r²SCAN+rVV10 predicts that an inhibitor layer of hexanethiol (bound by HexSH + OH* → C6H13S* + H2O) on amorphous SiO2 with 4.1 OH/nm² (1.45 nm² periodic slab, molecular surface concentration 0.7 nm⁻²) (remark: one patch of a glass that a learned potential made; the slab has a lower form; this layer may not form) has a highest occupied state of the slab referenced to the vacuum level of -6.76 eV and a lowest unoccupied state of the slab, referenced to vacuum of -2.06 eV. r²SCAN+rVV10 predicts that the etch step (*Ge)(*Si)(*SiCl)SiCl + HCl(g) → (*Si)(*SiCl)SiCl2 + *GeH (HCl breaking the Si-Ge back bond; Ge in place of one of the site's Si neighbours) on Cl/Si(100)-(2×1) with Cl-Si-Si-Cl dimers (computational cell spanning 1.18 nm² in the surface plane) (remark: its k-points omit Γ, so the gap may be too wide) has an energy of the highest occupied state of the initial slab, referenced to vacuum of -6.18 eV and a lowest unoccupied orbital energy of the initial slab on the absolute vacuum scale of -4.68 eV.